ordered TiIrCuGa₀.₅Al₀.₅ [P4̄m2]
functional: r2SCAN meta-GGA
real relative permittivity (n² − k²) at 633 nm: 5.3
imaginary part of the dielectric function at 633 nm: 24

BaAg₂SnSe₃S [P1]
functional: HSE06 hybrid DFT
theoretical smallest direct gap: 1.32 eV
theoretical band gap in the presence of spin-orbit coupling: 0.98 eV
theoretical direct band gap with SOC: 1.32 eV